## reaction Ru(C6H6)* → Ru(cyclo[CCHCHCHCHCH])* + H* on Ru(0001)
rev-vdW-DF2 results
remark: this method puts whole depositions too far uphill
reaction energy for separately adsorbed reactants and products: -0.22 eV

## decomposition of surface-bound CH₂CHO to surface-bound CHCHO and hydrogen adatom on W(110)
rev-vdW-DF2 results
remark: not checked against measurements
reaction energy for separately adsorbed reactants and products: -0.54 eV

## a-SiO₂ with an OH site density of 4.1 sites/nm², reaction [C2H3O2]* + HfCp2Me2 → Me* + [C2H3O2]Hf(C5H5)2Me (HfCp2Me2 = bis(cyclopentadienyl)dimethylhafnium) at a full inhibitor layer of acetic acid (bound by AcOH + OH* → C2H3O2* + H2O; 3.4 per nm²), less one molecule per cell,, supercell area of 1.45 nm²
rev-vdW-DF2//r2SCAN+rVV10 results
remark: not checked against measurements; one patch of a glass that a learned potential made; the slab has a lower form
energy of the adsorbed products relative to the separated reactants: -1.91 eV
ΔE_rxn (separated reactants → separated products): -0.91 eV

## breaking of the H–Si bond of surface-bound SiH, giving H* and Si*, on Mo(110) predosed to 14.3 Si per nm², A = 1.12 nm²
optB88-vdW//rev-vdW-DF2 results
remark: not checked against measurements; the surface itself rearranges; the layer rearranges into a higher form than its reference, and a lower one may exist
reaction energy for separately adsorbed reactants and products: -0.35 eV

## reaction Ti(CH3CH(CH3)O)4* → Ti(CH3CH(CH3)O)3(CH3C(CH3)O)* + H* on Si-terminated C54-TiSi2(111)
RPBE//rev-vdW-DF2 results
remark: this method puts whole depositions too far uphill
reaction energy for separately adsorbed reactants and products: 0.77 eV

## OSiO* → SiO* + O* on the Si-terminated NiSi₂(111) surface
r2SCAN+rVV10//rev-vdW-DF2 results
remark: not checked against measurements
reaction energy for separately adsorbed reactants and products: 1.66 eV

## elementary step N₂* → 2N* on Rh(111) in the presence of 7.9 NH* per nm², A = 1.01 nm²
rev-vdW-DF2 results
remark: not checked against measurements
reaction energy for separately adsorbed reactants and products: 1.67 eV

## decomposition of surface-bound BCl₃ to surface-bound BCl₂ and chlorine adatom on Ir(111)
optB88-vdW//rev-vdW-DF2 results
remark: not checked against measurements
reaction energy for separately adsorbed reactants and products: -0.45 eV

## clean (001) surface of silicon with 2×1 periodicity, reaction SiH2I2(g) → SiH2I* + I* (dissociative adsorption; the two halves go to neighbouring atoms of two dimers in one row) at whichever two nearby dimer atoms give the lowest path (bare Si and bare Si), surface supercell of 2.36 nm²
HSE06-D3(BJ)//r2SCAN+rVV10 results
remark: not checked against measurements; a state with two lone dangling bonds may have a lower, spin-polarized form
energy of reaction, from isolated reactants to product: -3.18 eV